{"compound": "gas-phase dissociative ionization e⁻ + MoOCl(NMe2) → MoCl(NMe2) + O⁺ + 2 e⁻", "method": "B2GP-PLYP-D3(BJ)//ωB97X-D3(BJ)", "remark": "not checked against measurements; a ground state's spin is unsure", "0 K thermochemical limit for the reaction [eV]": 20.39}
{"compound": "the gas-phase dissociative ionization e⁻ + HfCl3(dmp) → HfCl3 + dmp⁺ (rearranged) + 2 e⁻", "system": "dmp: 3-dimethylaminopropyl", "method": "r2SCAN-D4//ωB97X-D3(BJ)", "remark": "not checked against measurements", "0 K thermochemical limit for the reaction [eV]": 9.01}